Computed values

| Crystal | Space group | Method | Remark | ω_max(Γ) [cm⁻¹] |
|---|---|---|---|---|
| U2Cu4Sb5 | I4/mmm | PET-OMat-S (machine-learned potential) | without LO-TO splitting | 197 |
| CrMo2Mn6Si3 | C2/m | SevenNet-l3i5 (machine-learned potential) | without LO-TO splitting | 375 |
| CeNiCd | P-62m | MACE-MPA-0 (machine-learned potential) | without LO-TO splitting | 176 |
| Ti5Rh3 | Im-3m | PET-OMat-S (machine-learned potential) | without LO-TO splitting | 267 |
| Cs2InBiI6 | R3 | DFT (LDA) | doubtful; without LO-TO splitting | 117 |
| La4CoBi2 | I4/mmm | DFT-PBEsol | without LO-TO splitting | 138 |
| Mg2Cd2S3Se | R3m | DFT-PBEsol | without LO-TO splitting | 363 |
| Fe4PtPd3 | C2/m | SevenNet-0 (machine-learned potential) | without LO-TO splitting | 187 |